First-principles data

[r2SCAN+rVV10] clean TiN(100), reaction AlEt3 → AlEt2* + Et* (dissociative adsorption), surface cell area 1.16 nm²: ZPE(TS) − ZPE(adsorbed state) = -0.04 eV, ZPE correction to the apparent activation barrier, measured from the separated reactants = -0.03 eV, change in zero-point energy on adsorption, before reaction = 0.01 eV, zero-point vibrational energy (ZPVE) correction to the reaction energy of the product relative to the separated reactants = -0.01 eV
[rev-vdW-DF2] atomic boron incorporated interstitially just below the (100)-oriented W surface, 1.2 B/nm², most stable site at depth ≤ 2.15 Å (remark: a host atom moved far off its site): lowest of the three vibrational frequencies of B (host atoms fixed) = 392 1/cm, median of the three boron vibration frequencies in the rigid-lattice approximation = 538 1/cm, frozen-host frequency of the hardest of the three vibrational modes of the boron atom = 646 1/cm
[r2SCAN-D4//ωB97X-D3(BJ)] the product complex of the gas-phase protolysis Cu(iPr-amd) + H2O2 → Cu(OOH) + HiPr-amd, singlet; HiPr-amd: N,N'-diisopropylacetamidine, iPr-amd: N,N'-diisopropylacetamidinate (remark: not checked against measurements): enthalpy change from the free reactants at 298 K = -191.8 kJ/mol
[DFT-HSE06] gallium(III) arsenide (GaAs), Si-H pair (Si_As–H_i), ground-state configuration in each charge state: change in defect formation energy at -1.5% volumetric strain under hydrostatic deformation, charge state 0 = 64 meV, change in defect formation energy at +1.5% volumetric strain under hydrostatic deformation, charge state 0 = -62 meV, change in defect formation energy at +2% biaxial strain in the (001) plane, most favorable orientation, charge state 0 = -99 meV, change in defect formation energy at -1% strain under uniaxial stress along [110] for charge state 0, most favorable orientation = 14 meV, change in defect formation energy at +1% strain under uniaxial stress along [110] for charge state 0, most favorable orientation = -35 meV
[r2SCAN-D4/SMD//B3LYP-D4] the aqueous cleavage of the Si-C bond of Si(OH)3-CH3 (a cluster model of a low-k organosilicate) by HF, 1 further explicit water, etchant at 1 mol/L, an alternative to the lowest path found, dissociative path (remark: this method missed its lab check; rough, as a constrained structure stands in for a saddle): Gibbs free energy of activation ΔG‡ at 25 °C for the greatest climb from the reactants or any previously reached minimum = 165.6 kJ/mol
[DFT-PBEsol] hexagonal zirconium (Zr) (P6_3/mmc, No. 194), B interstitial at the 1/3⟨11-20⟩{1-100} edge dislocation, 1/3⟨11-20⟩(1-100) slip system, line direction ξ = [0001], 1 defect per 10.2 Å of line length: B nearest-neighbour distance at the dislocation core = 2.31 angstrom, Löwdin Q(B), core site = -0.79 e, distance of the lowest-energy site from the dislocation core centre = 4.0 angstrom, excess Voronoi cell volume at its preferred segregation site in the solute-free core = 3.5 %
[DD-r2SCAN] zinc-blende InP (F-43m), Mn on In's site, in its lowest form at each charge: relaxation volume in charge state 0 = -8.2 Å³, minimum dE_f/dε over defect orientations for biaxial tensile strain in the (001) plane, charge state 0 = 19 meV/%, upper bound over defect orientations of the formation energy change per unit tensile biaxial strain in the (001) plane, defect charge 0 = 61 meV/%, lowest slope of formation energy vs. tensile strain among defect orientations, uniaxial stress along [110], charge 0 = 9 meV/%, dE_f/dε for uniaxial stress ∥ [110] (ε > 0 in tension, q = 0, max. over orientations) = 30 meV/%
[r2SCAN+rVV10] clean (0001) surface of cobalt, surface Co atom (bonded to 9 Co, and to Ga of the adsorbate; level with the adsorbate-free surface's top heavy atom; one of 2 alike) beside intact adsorbed GaMe3, areal coverage of 1.19 per square nanometer (remark: at best metastable, as a reacted form is lower): length of the shortest cobalt–cobalt bond = 2.39 angstrom, length of the longest cobalt–cobalt bond = 2.51 angstrom, Co–Ga(ads) bond length = 2.59 angstrom
[PBEsol on HSE06 geometries] monoclinic HfO2 (P21/c), Lu on Hf's site next to Sn on Hf's site, charge 0, spin 1/2, about C1 symmetry, nucleus: Lu with 7 O at 2.13 to 2.39 Å, part of the defect, 4.5 Å from the atom with the most spin (remark: the isotropic part lacks core polarization): ¹⁷⁵Lu isotropic hyperfine parameter a = 34.0 MHz, anisotropic ¹⁷⁵Lu hyperfine constant b (A∥ = a + 2b) = 16.4 MHz
[ωB97X-D3(BJ)] the gas-phase oxidative addition Rh(Me-amd)(CO) + SiH2Cl2 → RhH(Me-amd)(SiHCl2)(CO), Me-amd: N,N'-dimethylacetamidinate: q_Hirshfeld(Rh) in the product = 0.26 e
[transition-state theory with Eckart tunneling on CCSD(T)//ωB97X-D3(BJ)] SnCl2 + SiHCl3 → Sn(SiCl3)Cl + HCl (silylation, gas phase) (remark: not checked against measurements; its basis overbinds saddles with such heavy atoms, so the barrier is probably too low): decadic logarithm of the reaction rate constant in cm³ per molecule per second at 100 °C in the high-pressure limit = -34.0, decadic logarithm of the reaction rate constant in cm³ per molecule per second at 200 °C in the high-pressure limit = -29.9, decadic logarithm of the reaction rate constant in cm³ per molecule per second at 300 °C in the high-pressure limit = -27.2, decadic logarithm of the reaction rate constant in cm³ per molecule per second at 400 °C in the high-pressure limit = -25.3
[DFT-r2SCAN] In-Zn-O in the amorphous phase (In:Zn at. ratio 1:1), O atom (bonded to 4 In; 3.68 Å from the defect) at an O vacancy holding one H (charge +1; as H on metal; the missing O was bonded to 2 In and 2 Zn; nearest metals Zn at 1.9 Å, In at 2.1 Å, Zn at 2.6 Å, In at 3.0 Å and In at 3.6 Å) (remark: not checked against measurements; a learned potential made the glass; without the cell's charged background, about 0.2 eV higher per unit of positive charge; with the core hole its sign may differ): initial-state ΔBE(O 1s) vs. the O mean in the defect-free film = 0.42 eV, O 1s binding energy shift in the initial-state approximation, relative to the same atom without the defect = -0.09 eV
[r2SCAN on HSE06 geometries] h-boron nitride (P6_3/mmc, No. 194), Be-vacancy pair (Be_B–V_B), at the measured lattice, charge -1, spin 1/2, about C1 symmetry, nucleus: B with 3 N at 1.42 to 1.50 Å, 4.08 Å from the atom with the most spin (remark: in a test radical the isotropic part was over 25% off the all-electron value): ¹¹B isotropic HFCC = 10.8 MHz, A_dip(¹¹B) (A∥ = A_iso + 2A_dip) = 1.65 MHz
[r2SCAN on HSE06 geometries] α-Al2O3 (R-3c), Hf on Al's site next to N on O's site, charge +1, spin 1/2, about C1 symmetry, nucleus: Al with 5 O at 1.81 to 2.04 Å and 1 N at 1.93 Å, 1.93 Å from the atom with the most spin: spin density integrated over the atom's Voronoi cell = -0.002 electrons
[B3LYP-D4/C-PCM with no outer waters] aqueous [Sn(C3H4N2)2(H2O)3]²⁺, roughly square pyramidal, singlet, ligand bound by 2 ring N, protonated at ring N ×2; ligand, in any protonation state: pyrazole: shortest bond length from Sn to the ligand's ring N = 2.330 Å, longest bond length from Sn to the ligand's ring N = 2.341 Å, shortest Sn–O(water) distance = 2.336 angstrom, maximum Sn–O(water) bond length = 2.850 angstrom
[DFT-r2SCAN] cubic aluminum (Al) (Fm-3m, No. 225), (111) cleavage with Mo replacing Al atoms at the fracture plane, Mo coverage 3.63 atoms nm⁻² or 1 per 4 primitive 1×1 cells of the plane, no net cell charge, cut through a 2.30 Å interlayer gap, Mo embedded in the bulk before separation (remark: estimated from the stress that remains): expansion perpendicular to the sheet = -0.04 angstrom
[PBEsol on HSE06 geometries] monoclinic zirconium dioxide, Al-F pair (Al_Zr–F_i), charge -1, spin 1/2, about C1 symmetry, nucleus: Zr with 7 O at 2.09 to 2.29 Å and 1 F at 2.15 Å, 2.21 Å from the atom with the most spin (remark: this charge is never the stable one; the isotropic part is numerically unsure by about 3 MHz; the isotropic part lacks core polarization): isotropic component of the ⁹¹Zr hyperfine tensor = 9.39 MHz
[HISS] regular Si-Si bond with an added N atom near the Si4O5N2/Si(001) interface, distance from interface 1 into the Si: 1.0 Å (remark: one site in one model; shallow levels aren't counted): stable charge state at the Si VBM = 0.00 e, q(E_F = E_C), Si = -1 e
[optB88-vdW//rev-vdW-DF2] MoOI2(ads) → MoI2(ads) + O(ads) on Si-terminated Mo5Si3(110) (remark: this method puts whole depositions too far uphill): ΔE of reaction with adsorbates at infinite separation = -0.81 eV
[HSE06 on r2SCAN geometries] amorphous In-Ga-Zn oxide (In:Ga:Zn = 2:1:1), O atom (bonded to 3 In; 3.56 Å from the defect) at an O vacancy with one H 2.1 Å away (charge -1; as H on metal; the missing O was bonded to 2 Ga and 1 Zn; the metals nearest to the vacant site are Ga at 1.6 Å, Zn at 1.9 Å, Ga at 1.9 Å, Ga at 2.7 Å and Zn at 3.4 Å) (remark: such values missed their lab check; a learned potential made the glass; it may ionize in a larger cell; metals trap two of the electrons, and in HSE06 such forms are almost never as stable as charge +1): ¹⁷O C_Q = 4.12 MHz
[DFT-r2SCAN] zinc-blende AlAs (F-43m), C on As's site next to a vacancy of As, charge 0 (remark: such values missed their lab check; one k-point can split like atoms by about 0.3 eV): As 3d binding-energy shift from the defect-free crystal in the initial-state approximation (average of 2 atoms 3.3 Å from the defect center) = 0.08 eV, As 3d binding-energy shift from the defect-free crystal in the initial-state approximation (average of 2 atoms 3.4 Å from the defect center) = 0.17 eV, initial-state ΔE_B(As 3d) w.r.t. perfect crystal (avg. of 4 atoms at r = 5.2 Å from defect center, lower-valued of 2 site types at this r) = -0.10 eV, initial-state ΔE_B(As 3d) w.r.t. perfect crystal (one atom at r = 5.2 Å from defect center, higher-valued of 2 site types at this r) = 0.12 eV, initial-state ΔBE(As 3d) vs. defect-free crystal (single atom at r = 5.9 Å from defect center) = -0.10 eV
[rev-vdW-DF2] clean TiC(100) surface, ordered monolayer of the phosphonic acid C6H7O3P (R-PO(OH)2 → RPO3H* + ½ H2, R = phenyl), molecules packed at 4.29 per nm², 2 to a cell (remark: this kind of calculation missed its lab check; such changes were mostly too negative): WF shift vs. uncoated substrate = -0.52 eV
[rev-vdW-DF2] bond-breaking step HCOOH* → COOH* + hydrogen adatom on iridium (211) with a preadsorbed CH2CHCH2 density of 1.8 nm⁻², 1.09 nm² surface supercell: transition-state C–H bond length for the bond being broken = 1.20 angstrom, imaginary frequency of the transition state (magnitude, rigid slab) = 243 1/cm, total net Bader charge of the adsorbed species in the TS geometry = -0.35 e, ZPE correction to the forward barrier = -0.06 eV
[RPBE-D3//r2SCAN+rVV10] CO adsorbed on Ge(111), with one Cl on each top Ge atom, coverage 0.80 per nm², intact (remark: not checked against measurements): E_slab+ads − E_slab − E_ads,free = -0.09 eV